formula & symmetry & system & functional & result & experimental value \\
\hline
FeLi₂O₆Te & No. 1 & - & r2SCAN+U & volumetric mass density 4.61 g/cc; formation energy ΔE_cp relative to the most competing phases 58 meV per atom & - \\
KMnSb₂ & No. 139 & - & r2SCAN+rVV10 & average volume per atom 30.3 Å3/atom & - \\
AgLu₂NbO₆ & No. 58 & - & HSE06 & average volume per atom 13.5 Å3/atom & - \\
Rb2KFeF5 & P-421m & - & r2SCAN+U & volumetric mass density 3.65 g/cc; formation energy ΔE_cp relative to the most competing phases 21 meV per atom & - \\
BaGe₃O₉Sn & No. 188 & - & r2SCAN+rVV10 & net spin moment 0.00 μB per atom & - \\
O₂Pt & No. 166 & compare: structure & LDA & V_LDA 11.34 Å3/atom; LDA-calculated formation enthalpy ΔH_f at 0 K -0.757 eV per atom & O2Pt (phase not stated): formation enthalpy = -134 kJ/mol (298 K) \\
CsNa₂S₄Ta & No. 40 & - & HSE06 & calculated energy gap 3.81 eV & - \\
MgNZr₂ & No. 166 & - & r2SCAN & average volume per atom 18.1 Å3/atom & - \\
FeKS₅Sc₂ & No. 156 & - & r2SCAN & net spin moment 0.00 μB per atom & - \\
Al₂Co₃Si & No. 164 & - & PBEsol & lowest principal resistivity ρ_min at 300 K (phonon scattering only) 5.26 micro-ohm cm; mean spin polarisation of the phonon-limited current -50 %; magnitude of the mean spin polarization P of the phonon-limited conductivity 50 %; maximum spin polarization of the phonon-limited current over all directions 51 % & - \\
IrSiTa & No. 216 & compare: structure & LDA against the same structure & LDA energy relative to the lower-energy structure reported for its trial 125 meV per atom & - \\
B₄LuOs₆Y & No. 191 & - & r2SCAN & formation energy -0.37 eV per atom & - \\